Calculated properties

methylated amorphous SiO2 (a model of SiOCH), with 2.8 Si-CH3 and 1.4 OH per nm², carrying the product of O-H* + Mo(NtBu)2(NMe2)2 → O-Mo(NtBu)2(NMe2)* + HNMe2, H2 adsorbed, 1.45 nm² cell by transition-state theory on rev-vdW-DF2//r2SCAN+rVV10 (remark: not checked against measurements; one patch of a glass that a learned potential made; the reference surface relaxed to a lower form; the slab may have a lower form) => log10[k_des,mol (s⁻¹)] at 450 °C 13.2